DFT results

r2SCAN meta-GGA gives Mn4NiBi3 (P2/m) a maximum on-site magnetic moment of 3.86 μ_B, a magnetization of 1.00 T, an unsigned degree of spin polarisation at E_F of 15 % and a magnetic energy difference ΔE = E_other − E_FM (lowest-energy other order) of 4 meV per magnetic atom.

r2SCAN meta-GGA predicts that Ti3TeS4 (R-3m) has a maximum on-site magnetic moment of 0.52 μ_B, a magnetization of 0.01 T and an unsigned degree of spin polarisation at E_F of 0.00 %.